Relaxed structures from a DFT study of the aqueous equilibrium [Sn(C3H2O4)(OH)2(H2O)2] + C3H4O4 ⇌ [Sn(C3H2O4)2(H2O)2] + 2 H2O; ligand, in any protonation state: malonate

They can include metastable forms and fragments. Learned potentials proposed many of the starting structures.

A dissolved species (6 C, 8 H, 10 O and 1 Sn atoms, singlet), relaxed in B3LYP-D4 in a continuum of water:
25
pbc="F F F"
Sn -0.347 0.598 0.103
O 0.197 -0.864 1.438
C -0.328 -2.069 1.501
O 0.017 -2.857 2.37
C -1.337 -2.479 0.434
C -2.477 -1.517 0.131
O -2.189 -0.251 -0.11
O -3.631 -1.91 0.066
H -0.766 -2.597 -0.505
H -1.759 -3.452 0.701
O 1.313 1.759 0.34
C 2.505 1.5 -0.166
O 3.409 2.315 -0.063
C 2.739 0.148 -0.825
C 1.735 -0.317 -1.872
O 0.452 -0.238 -1.592
O 2.116 -0.793 -2.933
H 2.714 -0.605 -0.015
H 3.741 0.139 -1.265
O -1.176 2.158 -1.151
O -1.098 1.722 1.797
H -0.994 2.692 1.773
H -2.12 2.373 -1.029
H -0.69 3.004 -1.17
H -2.025 1.543 2.044

A dissolved species (6 C, 10 H, 11 O and 1 Sn atoms, singlet), relaxed in B3LYP-D4 in a continuum of water:
28
pbc="F F F"
Sn -1.186 0.233 -0.034
O 0.216 0.436 -3.946
C -0.478 0.166 -2.973
O -0.256 0.73 -1.81
C -1.659 -0.789 -3.107
C -1.781 -1.914 -2.085
O -1.714 -1.613 -0.811
O -1.983 -3.066 -2.452
H -1.652 -1.222 -4.112
H -2.571 -0.173 -3.003
O 3.939 0.706 2.859
C 2.86 0.622 2.092
O 2.106 1.571 1.932
C 2.721 -0.754 1.482
C 1.624 -0.869 0.439
O 0.438 -0.593 0.924
O 1.854 -1.201 -0.715
H 2.497 -1.447 2.312
H 3.689 -1.052 1.059
O -2.909 1.208 -0.256
O -0.26 2.027 0.777
O -2.088 -0.374 1.864
H 4.002 1.598 3.253
H -2.921 1.693 -1.098
H 0.613 1.848 1.234
H -0.806 2.571 1.371
H -2.817 0.184 2.193
H -1.481 -0.524 2.612

A dissolved species (6 C, 12 H, 12 O and 1 Sn atoms, singlet), relaxed in B3LYP-D4 in a continuum of water:
31
pbc="F F F"
Sn -0.465 -1.793 0.594
O -3.161 1.838 -3.027
C -2.644 2.676 -2.143
O -2.812 3.88 -2.248
C -1.828 2.094 -1.001
C -1.712 0.586 -0.9
O -1.053 0.183 0.131
O -2.214 -0.163 -1.756
H -2.233 2.485 -0.054
H -0.808 2.506 -1.076
O 4.378 1.576 0.753
C 3.274 0.844 0.668
O 2.44 0.831 1.561
C 3.218 0.069 -0.628
C 1.843 -0.499 -0.941
O 1.464 -1.426 -0.103
O 1.186 -0.104 -1.898
H 3.567 0.715 -1.444
H 3.937 -0.762 -0.527
O -0.004 -3.498 1.528
O -1.354 -2.71 -0.937
O -2.367 -1.719 1.767
O 0.309 -0.618 2.307
H -2.466 -2.428 2.427
H 0.675 -3.368 2.21
H 0.564 -1.141 3.086
H -1.791 -2.015 -1.468
H 4.403 2.044 1.61
H 1.116 -0.1 2.03
H -2.917 0.9 -2.754
H -2.548 -0.883 2.234

A dissolved species (6 C, 8 H, 10 O and 1 Sn atoms, singlet), relaxed in B3LYP-D4 in a continuum of water:
25
pbc="F F F"
Sn 0.122 0.785 -0.018
O -1.179 -1.14 3.569
C -1.15 -0.64 2.371
O -0.138 -0.034 1.967
C -2.407 -0.821 1.58
C -2.252 -1.177 0.099
O -1.325 -0.584 -0.599
O -3.032 -1.975 -0.404
H -2.923 0.158 1.613
H -3.052 -1.556 2.072
O 1.615 -0.627 -0.176
C 2.124 -1.105 -1.288
O 3.077 -1.873 -1.259
C 1.471 -0.731 -2.612
C 1.175 0.741 -2.862
O 0.562 1.425 -1.923
O 1.463 1.263 -3.932
H 0.497 -1.253 -2.637
H 2.085 -1.115 -3.432
O 1.773 1.94 0.852
O -1.076 2.29 0.475
H -0.347 -0.954 4.053
H 2.525 1.437 1.216
H 1.526 2.607 1.518
H -1.135 2.938 -0.245

A dissolved species with 12 outer waters (6 C, 32 H, 22 O and 1 Sn atoms, singlet), relaxed in B3LYP-D4 in a continuum of water:
61
pbc="F F F"
Sn 0.192 -0.849 -0.394
O 0.618 -2.188 1.135
C -0.082 -3.226 1.494
O 0.163 -3.821 2.546
C -1.176 -3.74 0.57
C -2.163 -2.729 0.009
O -1.721 -1.589 -0.445
O -3.361 -3.002 -0.062
H -0.661 -4.179 -0.305
H -1.729 -4.539 1.073
O 2.069 -0.022 -0.344
C 3.171 -0.52 -0.834
O 4.178 0.182 -0.936
C 3.199 -1.986 -1.224
C 2.084 -2.48 -2.138
O 0.854 -2.131 -1.887
O 2.345 -3.233 -3.076
H 3.107 -2.563 -0.286
H 4.167 -2.223 -1.677
O -0.478 0.478 -1.867
O -0.29 0.542 1.086
H 0.221 1.417 1.036
H -1.443 0.798 -1.735
H 0.119 1.283 -2.06
H -1.314 0.793 1.169
O 3.123 2.749 -0.652
H 3.619 1.897 -0.7
H 3.778 3.458 -0.736
O 4.919 -4.114 -3.708
H 4.025 -3.767 -3.489
H 5.166 -3.654 -4.524
O -2.394 3.327 2.91
H -1.479 3.155 3.253
H -2.352 4.209 2.51
O 1.04 2.487 -2.453
H 1.799 2.621 -1.833
H 0.548 3.322 -2.436
O -4.577 -0.973 -1.619
H -4.207 -1.68 -1.042
H -5.467 -0.805 -1.273
O -2.923 1.204 -1.459
H -3.263 1.93 -2.036
H -3.541 0.436 -1.562
O 0.161 2.732 3.776
H 0.61 2.818 2.91
H 0.14 1.761 3.936
O -0.096 -0.042 3.867
H -0.119 -0.034 2.891
H 0.523 -0.772 4.099
O 1.508 -2.254 4.414
H 2.431 -2.128 4.146
H 1.125 -2.854 3.732
O 0.982 2.824 1.054
H 0.413 3.493 0.642
H 1.806 2.811 0.506
O -2.696 1.184 1.267
H -2.902 1.385 0.324
H -2.678 2.037 1.771
O -3.851 3.227 -3.056
H -4.04 4.036 -2.554
H -3.202 3.501 -3.723

A dissolved species with 12 outer waters (6 C, 34 H, 23 O and 1 Sn atoms, singlet), relaxed in B3LYP-D4 in a continuum of water:
64
pbc="F F F"
Sn -1.213 0.136 -1.09
O 1.046 0.297 -4.6
C 0.144 -0.014 -3.819
O -0.116 0.711 -2.77
C -0.727 -1.227 -4.117
C -0.949 -2.234 -2.998
O -1.378 -1.803 -1.843
O -0.788 -3.435 -3.212
H -0.318 -1.751 -4.987
H -1.726 -0.836 -4.383
O 2.852 1.244 1.556
C 2.984 1.003 0.274
O 3.054 1.888 -0.577
C 3.005 -0.458 -0.104
C 1.684 -0.829 -0.78
O 0.649 -0.265 -0.22
O 1.649 -1.587 -1.741
H 3.124 -1.088 0.789
H 3.829 -0.652 -0.802
O -3.011 0.603 -1.847
O -1.015 2.039 -0.217
O -2.04 -0.613 0.691
H 2.584 2.22 1.778
H -3.258 1.511 -1.609
H -0.724 2.074 0.754
H -0.621 2.817 -0.749
H -2.469 0.034 1.328
H -1.435 -1.214 1.266
O -2.995 0.855 2.664
H -2.931 0.105 3.312
H -3.915 1.16 2.682
O -0.08 4.018 -1.566
H 0.784 4.292 -1.164
H -0.663 4.787 -1.472
O 0.768 -3.923 0.878
H 1.106 -4.643 1.43
H 0.173 -4.362 0.214
O -0.605 -2.043 2.243
H -0.113 -2.77 1.774
H 0.077 -1.409 2.571
O -0.524 2.078 2.339
H 0.005 1.306 2.652
H -1.445 1.854 2.594
O -2.487 -1.338 4.185
H -1.878 -1.78 3.553
H -3.217 -1.962 4.314
O 3.248 1.63 -3.398
H 3.119 1.63 -2.428
H 2.441 1.216 -3.769
O 1.014 -0.071 3.171
H 1.28 -0.088 4.103
H 1.809 0.205 2.669
O 1.933 3.536 2.214
H 1.985 4.083 1.397
H 0.991 3.284 2.305
O -0.949 -5.038 -0.917
H -1.792 -4.677 -0.567
H -0.836 -4.529 -1.753
O 2.291 4.493 -0.336
H 2.709 3.608 -0.464
H 2.934 5.149 -0.645
O -3.187 -3.415 -0.373
H -3.248 -3.003 0.502
H -2.619 -2.802 -0.885
